First-principles data

HSE06 predicts that orthorhombic CoSnPb [#46] has a DOS near E_F (about ±0.4 eV) of 0.405 states/eV per atom and a frequency of the highest optical mode at Γ in the computed cell of 192.9 cm⁻¹. HSE06 gives tetragonal NbCo2Al3 [#123] a DOS near E_F (about ±0.4 eV) of 0.320 states/eV per atom. BEEF-vdW predicts that monoclinic Pd4Ge [#10] has a DOS near E_F (about ±0.4 eV) of 0.516 states/eV per atom. HSE06 gives orthorhombic Ta5MoN6 [#44] a DOS near E_F (about ±0.4 eV) of 0.202 states/eV per atom. PBEsol predicts that orthorhombic Ca2Zn4SiGe3 [#38] (remark: doubtful: it relaxed to a cell whose proportions differ from the given one's by over 8%) has a DOS near E_F (about ±0.4 eV) of 0.279 states/eV per atom, a frequency of the highest optical mode at Γ in the computed cell of 363.2 cm⁻¹ and a mixing enthalpy with respect to I4/mmm CaZn2Si2 and I4/mmm CaZn2Ge2 of 1.691 meV per atom. r2SCAN gives LaPd3Au2 [P6/mmm] a DOS near E_F (about ±0.4 eV) of 0.399 states/eV per atom and a frequency of the highest optical mode at Γ in the computed cell of 234.2 cm⁻¹. LDA gives orthorhombic Co10TiAl [#44] a DOS near E_F (about ±0.4 eV) of 1.340 states/eV per atom, an electron spin polarization in an energy window around E_F of -40.92 % and a max. atomic spin moment m_s of 1.236 Bohr magnetons. HSE06 gives cubic Ni4Al3In5 [#215] (remark: doubtful) a DOS near E_F (about ±0.4 eV) of 0.321 states/eV per atom. PBEsol+D3(BJ) gives monoclinic Cu2GeSeTe2 [#8] a DOS near E_F (about ±0.4 eV) of 0.290 states/eV per atom. PBEsol+SOC gives monoclinic Fe2As2O7 [#12] a DOS near E_F (about ±0.4 eV) of 0.495 states/eV per atom, a max. atomic spin moment m_s of 3.627 Bohr magnetons and a maximum absolute site-resolved orbital moment m_orb of 0.067 Bohr magnetons. TASK predicts that trigonal CSi3 [#156] has a DOS near E_F (about ±0.4 eV) of 0.126 states/eV per atom. mBEEF predicts that trigonal Ga3N2As [#156] (+2% (10-10) biaxial strain, out-of-plane dimension fixed) has a DOS near E_F (about ±0.4 eV) of 0.088 states/eV per atom.